Computed values

film of SnO2(101) on TiO2(100) [P4_2/mnm]
functional: r2SCAN+rVV10 with HSE06 band edges
valence band offset (SnO2 relative to TiO2): -0.333 eV
conduction band offset (SnO2 relative to TiO2): -0.855 eV

junction between In0.6875Al0.0625Ga0.25Sb and In0.9375Ga0.0625Sb grown on In0.9375Al0.0625Sb(001)
functional: HSE06 + spin-orbit coupling
remark: a layer has next to no gap
conduction band offset (In0.9375Ga0.0625Sb relative to In0.6875Al0.0625Ga0.25Sb): -0.0141 eV
valence band offset (In0.6875Al0.0625Ga0.25Sb relative to In0.9375Ga0.0625Sb): 0.0518 eV
computed bandgap of In0.6875Al0.0625Ga0.25Sb: 0.0208 eV
computed bandgap of In0.9375Ga0.0625Sb: 0.0584 eV

BiOCl/PtSTe van der Waals heterostructure
functional: HSE06 with r2SCAN's spin-orbit shift
computed bandgap of PtSTe: 1.23 eV
computed bandgap of BiOCl: 3.51 eV

SrAgP(10-12) with an Al(100) overlayer
functional: r2SCAN+rVV10 with HSE06 band edges
remark: this method failed a lab check: a barrier's change between two metals on one substrate
electron Schottky barrier: 0.904 eV
hole Schottky barrier: 0.0390 eV

LiH(100) with a Mo(100) overlayer
functional: r2SCAN+rVV10 with HSE06 band edges
remark: this method failed a lab check: a barrier's change between two metals on one substrate
electron Schottky barrier: 0.266 eV
hole Schottky barrier: 3.70 eV

film of SrTa2O6(100) on BiAlO3(11-20)
functional: r2SCAN+rVV10 with HSE06 band edges
valence band offset (SrTa2O6 relative to BiAlO3): -0.714 eV
conduction band offset (SrTa2O6 relative to BiAlO3): 0.409 eV

AgInSe2(110) on top of Mg2Sn(110)
functional: r2SCAN+rVV10
work of separation W_sep: 0.926 J m-2
minimum atom–atom distance between film and substrate: 2.56 Å
interfacial dipole: 0.905 eV

Li3Au3Sn2 (space group P-4m2)
functional: DFT (r2SCAN)
total magnetic moment per atom: 0.00 Bohr magnetons per atom

Al3Ta/a-HfO2 gate stack
functional: DFT (r2SCAN)
remark: a learned potential made the glass
work function of the separated electrode: 4.18 eV
unrelaxed interfacial separation energy per unit area: 2.03 J m-2

NbMn2Ni9 (space group P4/mmm)
functional: DFT (r2SCAN)
volume: 11.5 Å^3/atom

film of YN(100) on Sr3GeO(010), fit 3
functional: r2SCAN+rVV10 with HSE06 band edges
valence band offset (YN relative to Sr3GeO): -1.57 eV
conduction band offset (YN relative to Sr3GeO): -1.17 eV

YCu5(0001) on top of Pd(111)
functional: r2SCAN+rVV10
work of separation W_sep: 4.14 J m-2
minimum atom–atom distance between film and substrate: 2.37 Å
contact potential difference Φ(YCu5) − Φ(Pd): -1.20 eV

I41/amd Sn(110) on I4/mcm Mo2B(101), fit 4
functional: r2SCAN+rVV10
work of separation W_sep: 2.97 J m-2
minimum atom–atom distance between film and substrate: 2.32 Å
contact potential difference Φ(Sn) − Φ(Mo2B): 0.453 eV

monolayer MoTe2 on AuIn2(111)
functional: r2SCAN+rVV10
unrelaxed separation energy per unit area: 0.469 J m-2
equilibrium interlayer distance d_eq: 2.97 Å
work function Φ of the contact: 4.21 eV
vacuum level with the sheet relative to that without it: 0.0250 eV

film of MgO(100) on Cu2CdGeTe4(001)
functional: r2SCAN+rVV10 with HSE06 band edges
valence band offset (MgO relative to Cu2CdGeTe4): -2.17 eV
conduction band offset (MgO relative to Cu2CdGeTe4): 4.00 eV

CuSe2(010) on top of Ba2ZnAs2(110)
functional: r2SCAN+rVV10
minimum atom–atom distance between film and substrate: 2.39 Å
interfacial dipole: 2.71 eV

Ta2Se(001) on top of Sr3SiO5(101)
functional: r2SCAN+rVV10
minimum atom–atom distance between film and substrate: 2.14 Å
interfacial dipole: 0.522 eV

P3121 Se(10-10) on Pnna BiNbO4(110)
functional: r2SCAN+rVV10
work of separation W_sep: 0.296 J m-2
minimum atom–atom distance between film and substrate: 2.51 Å
interfacial dipole: 0.275 eV

BaHfN2(001) with a ScAl3(100) overlayer, fit 2
functional: r2SCAN+rVV10 with HSE06 band edges
remark: this method failed a lab check: a barrier's change between two metals on one substrate
electron Schottky barrier: 1.79 eV
hole Schottky barrier: 0.354 eV

film of Ca4P2O(110) on GaAs(100)
functional: r2SCAN+rVV10 with HSE06 band edges
valence band offset (Ca4P2O relative to GaAs): -0.572 eV
conduction band offset (Ca4P2O relative to GaAs): 0.158 eV

Pm-3m TmIn3(100) on Im-3m Nb(110), fit 3
functional: r2SCAN+rVV10
work of separation W_sep: 2.89 J m-2
minimum atom–atom distance between film and substrate: 2.93 Å
contact potential difference Φ(TmIn3) − Φ(Nb): -0.386 eV

SrZr0.25Hf0.75O3/SrHf0.25Ti0.75O3 on PbHf0.25Ti0.75O3(001)
functional: a dielectric-dependent hybrid + spin-orbit coupling
remark: this method failed a lab check: barrier for electrons
conduction band offset (SrHf0.25Ti0.75O3 relative to SrZr0.25Hf0.75O3): -1.99 eV

Ti5Si4(001) on top of Ru(0001)
functional: r2SCAN+rVV10
work of separation W_sep: 4.23 J m-2
minimum atom–atom distance between film and substrate: 2.20 Å
contact potential difference Φ(Ti5Si4) − Φ(Ru): -1.48 eV

Fm-3m RbCl(100) on R-3m MgCN2(01-12)
functional: r2SCAN+rVV10
work of separation W_sep: 0.298 J m-2
minimum atom–atom distance between film and substrate: 2.73 Å
interfacial dipole: -0.917 eV